| Formula | Space group | Method | Result | measured |
|---|---|---|---|---|
| monoclinic Hg<sub>2</sub>MoO<sub>4</sub> | C2/c, #15 | r²SCAN with independent particles and HSE06's gap, at long wavelengths | long-wavelength birefringence in the independent-particle approximation 0.513; long-wavelength refractive index (IPA) 2.27 | - |
| KSe3 | C2 | an independent-particle absorption spectrum (r²SCAN+rVV10, shifted to HSE06's gap) | long-wavelength birefringence in the independent-particle approximation 0.857; spread in the absorption edge across light polarizations 0.50 eV; long-wavelength refractive index (IPA) 2.73; ion-clamped dielectric constant within the independent-particle approximation (IPA) 7.47; maximum theoretical power conversion efficiency (PCE) of a solar absorber layer 100 nm thick 21.4 %; calculated blueshift of the optical absorption onset from the electronic band gap 0.06 eV | - |
| Y2Zr3Pt6Sb6 | Cm | r²SCAN with independent particles and HSE06's gap, at long wavelengths | long-wavelength birefringence in the independent-particle approximation 0.036; long-wavelength refractive index (IPA) 3.91 | - |
| monoclinic SnNbO<sub>4</sub> | Cm, #8 | r²SCAN+rVV10 with independent particles and HSE06's gap, at long wavelengths | long-wavelength birefringence in the independent-particle approximation 0.031; long-wavelength refractive index (IPA) 2.34 | - |
| monoclinic GeS | C2/m, #12 | r²SCAN+D4 with independent particles and HSE06's gap, at long wavelengths | long-wavelength birefringence in the independent-particle approximation 0.236; long-wavelength refractive index (IPA) 2.71 | GeS (Pnma): refractive index = 3.5 (single crystal, 298 K, zero-frequency limit, electronic part only) |
| rhombohedral InTe | R3m, #160 | r²SCAN+rVV10 with independent particles and HSE06's gap, at long wavelengths | long-wavelength birefringence in the independent-particle approximation 0.129; long-wavelength refractive index (IPA) 2.99 | - |
| orthorhombic Ra<sub>2</sub>CuO<sub>3</sub> | Cmcm, #63 | r²SCAN+U with independent particles and r²SCAN+U's gap, at long wavelengths | long-wavelength birefringence in the independent-particle approximation 0.323; long-wavelength refractive index (IPA) 2.36 | - |
| monoclinic Ga<sub>4</sub>As<sub>4</sub>H<sub>4</sub>IBr<sub>3</sub> | Pm, #6 | r²SCAN+rVV10 with independent particles and HSE06's gap, at long wavelengths | long-wavelength birefringence in the independent-particle approximation 0.243; long-wavelength refractive index (IPA) 2.40 | - |
| hexagonal Cs<sub>3</sub>Nb<sub>3</sub>MoTe<sub>8</sub> | P6<sub>3</sub>/mmc, #194 | r²SCAN+rVV10 with independent particles and HSE06's gap, at long wavelengths | long-wavelength birefringence in the independent-particle approximation 0.643; long-wavelength refractive index (IPA) 3.32 | - |
| hexagonal W<sub>15</sub>Te<sub>6</sub>Se<sub>10</sub>S<sub>14</sub> | P-6, #174 | r²SCAN with independent particles and HSE06's gap, at long wavelengths | long-wavelength birefringence in the independent-particle approximation 0.642; long-wavelength refractive index (IPA) 3.56 | - |
| Ta2V4O9 | R-3c | r²SCAN+U with independent particles and r²SCAN+U's gap, at long wavelengths | long-wavelength birefringence in the independent-particle approximation 0.095; long-wavelength refractive index (IPA) 2.83 | - |
| rutile TiO2 | P42/mnm | r²SCAN with independent particles and HSE06's gap, at long wavelengths | long-wavelength birefringence in the independent-particle approximation 0.185; long-wavelength refractive index (IPA) 2.45 | size of the birefringence = 0.287 (rutile, at 589 nm), refractive index = 2.616 (rutile, at 589 nm, lower of two principal indices) |
| Rb2KTe3 | Pbam | r²SCAN+rVV10 with independent particles and HSE06's gap, at long wavelengths | long-wavelength birefringence in the independent-particle approximation 0.634; long-wavelength refractive index (IPA) 2.36 | - |
| hexagonal LiNbO<sub>2</sub> | P6<sub>3</sub>/mmc, #194 | r²SCAN+rVV10 with independent particles and HSE06's gap, at long wavelengths | long-wavelength birefringence in the independent-particle approximation 0.949; long-wavelength refractive index (IPA) 2.79 | - |
| orthorhombic LuNbO<sub>3</sub> | Amm2, #38 | r²SCAN with independent particles and HSE06's gap, at long wavelengths | long-wavelength birefringence in the independent-particle approximation 0.670; long-wavelength refractive index (IPA) 2.59 | - |
| rhombohedral La<sub>2</sub>CuAlO<sub>6</sub> | R-3, #148 | r²SCAN+U with independent particles and r²SCAN+U's gap, at long wavelengths | long-wavelength birefringence in the independent-particle approximation 0.014; long-wavelength refractive index (IPA) 2.62 | - |